Within r2SCAN with HSE06 band edges, Cr on Te's site in SrGeTeO6 (P312) (in the growth that favours it most) (remark: further charges may be stable) is found to have a formation energy with Fermi level in mid gap of 2.45 eV.

Within r2SCAN with HSE06 band edges, Al on Mg's site in spinel MgSc2Se4 (Fd-3m) (in the growth that favours it most) is found to have a formation energy with Fermi level at valence band top (charge +1) of -1.40 eV and a formation energy with Fermi level at valence band top (charge 0) of 0.59 eV.

Within DFT (r2SCAN), a (100) slab of cubic CaCr2Al20 (Fd-3m, cubic) (terminated by 2 Al, with CaAl4 beneath) is found to have a work function of 3.97 eV.

Within hybrid DFT (HSE06), an oxygen monovacancy (VO) in monoclinic lithium rubidium molybdate (Cc, monoclinic) is found to have a transition level above valence band (+2/0) of 3.18 eV and a transition level below conduction band (+2/0) of 2.96 eV.

The (100) surface of Pb2MgTeO6 (Fm-3m) (ending in half a plane of Pb2O2 over MgTeO4) was studied in DFT (r2SCAN), where its surface energy equals 0.92 J/m2.

A (101) slab of CuAu-type MgIn (MgIn-terminated, with MgIn beneath) was studied in DFT (r2SCAN), where its outer atoms move out from slab middle (Mg) equals 0.01 Å and its outer atoms move out from slab middle (In) equals 0.04 Å.

triclinic Al2Si4O11 (P-1, triclinic) was studied in r2SCAN+rVV10, where its exfoliation energy equals 14.9 meV/Å², its exfoliation energy equals 21 meV/atom, its layer ionisation energy equals 7.27 eV, its layer electron affinity equals 2.20 eV and its layer thickness between outermost nuclei equals 6.79 Å.

Within DFT (r2SCAN), a neutral lanthanum monovacancy (VLa) in tetragonal La2MnRh3Ge4 (P-4m2, tetragonal) (La-rich regime) is found to have a unrelaxed formation energy of 4.14 eV and a change of net moment of 0.0 μB.

Within r2SCAN+rVV10, a random alloy of Sn0.485Zr0.515Se2 (P-3m1) is found to have a mean nearest neighbour distances (Sn–Se) of 2.71 Å and a mean nearest neighbour distances (Zr–Se) of 2.70 Å.

Within hybrid DFT (HSE06), a (110) slab of vacancy-ordered double perovskite potassium hexabromostannate(IV) (Fm-3m, cubic) (terminated by a half-occupied layer of Br, with K2SnBr2 beneath, from the bulk band edges) is found to have an electron affinity of 5.29 eV.

Within DFT (r2SCAN), a (021) slab of C49 hafnium disilicide (Si-terminated, with Si and Hf beneath) is found to have a work function of 4.82 eV. In the lab, HfSi2 (Cmcm) shows a work function of 4.51 eV (298 K).

Within hybrid DFT (HSE06), a phosphorus monovacancy (VP) in monoclinic Ca2P2S6 (P2_1/c, monoclinic) is found to have a transition level above valence band (+1/-1) of 2.35 eV, a transition level below conduction band (+1/-1) of 1.87 eV, a transition level above valence band (-1/-3) of 3.12 eV and a transition level below conduction band (-1/-3) of 1.11 eV.

Within hybrid DFT (HSE06), a fluorine interstitial (F_i) in orthorhombic yttrium(III) fluoride (Pnma, orthorhombic) is found to have a transition level above valence band (+1/0) of 1.14 eV, a transition level below conduction band (+1/0) of 9.11 eV, a transition level above valence band (0/-1) of 2.74 eV and a transition level below conduction band (0/-1) of 7.51 eV.

Within PBE0, the titanium-boron pair (TiHf–BSi) in zircon-type hafnium(IV) silicate is found to have a transition level above valence band (0/-1) of 1.56 eV, a transition level above valence band (-1/-2) of 4.72 eV and a transition level above valence band (-2/-3) of 6.88 eV.

A dilute Mg solute in tetragonal Cr3PdN (P-4m2, tetragonal) was studied in DFT (r2SCAN) (remark: it replaces Cr; with a chemical potential of 0.0 eV for the replaced atom), where its heat of solution from its element equals -0.31 eV.

A (100) slab of monoclinic MnOF (C2/m, monoclinic) (F-terminated, with Mn2O2 beneath) was studied in r2SCAN+U, where its outer atoms move out from slab middle (F) equals -0.05 Å.